| formula | space group | case | experimental value | functional | remark | ionisation energy [eV] |
|---|---|---|---|---|---|---|
| 2H-LiNbS2 | - | (10-10)-oriented surface, 11.5 Å film | - | DFT (PBE) | - | 4.50 |
| Pb3GeS4 | - | sheet | - | DFT (LDA) | doubtful | 4.31 |
| alpha-quartz silicon dioxide | - | (0001)-oriented surface, 7.3 Å film | SiO2 (amorphous): ionisation energy 9.4 eV | HSE06@PBE | - | 9.86 |
| ordered MgS0.5Se0.5 | #156 | (11-20)-oriented surface, 8.3 Å film | - | DFT (PBE) | - | 6.30 |
| Mo2S3Se | Cm | sheet, 4 layers | - | DFT (LDA) | doubtful | 5.89 |
| boron nitride | #187 | atomically thin sheet, 2 layers | - | DFT (LDA) | doubtful | 6.26 |
| monoclinic hafnia | #14 | (010)-oriented surface, 10.3 Å film | - | DFT (PBEsol) | - | 3.64 |
| Si2N2O | Cmc21 | (010) surface, 11.1 Å film | - | DFT (PBE) | - | 6.57 |
| TiSiO4 | Cmmm | (100) surface, 9.4 Å film | - | DFT (PBEsol) | - | 7.51 |
| SbScSeTe2 | #160 | atomically thin sheet, 1 layer | - | DFT (LDA) | doubtful | 4.45 |
| 2H-WTe2 | P63/mmc | sheet, 1 layer | - | DFT (PBE) | - | 3.99 |
| CdTiCl6 | - | Nb_Ti defect in a sheet, 1 in 4 | - | DFT (LDA) | - | 5.90 |
| ordered GaTe0.25Se0.75 | #8 | atomically thin sheet, 2 layers | - | PBE+D3(BJ) | - | 5.19 |
| aluminum nitride | - | (11-20)-oriented surface, 4.7 Å film | AlN (P63mc): ionisation energy 9.5 eV (air-exposed epitaxial film, unchanged after sputter and anneal, synchrotron ARUPS) | DFT (PBE) | - | 5.35 |
| zinc-blende gallium(III) nitride | #216 | (110)-oriented surface, 6.4 Å film | GaN (P63mc): ionisation energy 7.5 eV (p-type; sum of electron affinity and band gap) | DFT (PBE) | - | 5.68 |
| GeSiN2O | Cc | (010) surface, 5.6 Å film | - | DFT (LDA) | - | 6.55 |
| sodium nitrite | #44 | (010)-oriented surface, 8.1 Å film | - | DFT (PBE) | - | 6.23 |
| chalcopyrite AgInS2 | I-42d | (110) surface, 6.2 Å film | - | DFT (PBEsol) | - | 5.84 |
| 2H-zinc(II) selenide | - | (10-10)-oriented surface, 3.4 Å film | ZnSe (F-43m): ionisation energy 6.7 eV (sum of band gap and electron affinity) | DFT (LDA) | - | 5.81 |
| MoSTe | #8 | atomically thin sheet, 1 layer | - | PBE+D2 | - | 5.08 |
| ordered GaTe0.5Se0.5 | - | Se_Te[0] defect in a sheet, 36-atom cell | - | DFT (PBE) | doubtful | 5.71 |
| ordered InSe0.5S0.5 | #164 | atomically thin sheet, 3 layers | - | PBE+D3(BJ) | doubtful | 5.86 |
| CaH4CdO4 | P2/m | sheet, 3 layers | - | HSE06@PBE | - | 5.89 |
| ordered Ga0.5Al0.5Bi | #156 | (11-20)-oriented surface, 4.5 Å film | - | RPBE | - | 4.60 |
| LuCuNI | #156 | (11-20)-oriented surface, 7.4 Å film | - | HSEsol | - | 4.71 |
| indium(III) nitride | - | slab model of the (110) surface, about 11 Å thick, with Ga for the outermost In | - | DFT (PBEsol) | - | 5.57 |
| CaMgO4 | #14 | (001)-oriented surface, 10.3 Å film | - | DFT (LDA) | - | 4.89 |
| ordered HfSe1.25S0.75 | - | atomically thin sheet | - | DFT (LDA) | - | 5.81 |
| Sb2SeTe2 | - | atomically thin sheet | - | DFT (LDA) | doubtful | 5.55 |
| Ga3Se2S | #8 | atomically thin sheet, 2 layers | - | PBEsol+D3(BJ) | doubtful | 5.77 |
| rock-salt thallium(I) bromide | #225 | (110)-oriented surface, 4.6 Å film | - | PW91 | - | 5.73 |
| BiInSe3 | C2/m | sheet, 1 layer | - | PBE+D3(BJ) | - | 5.71 |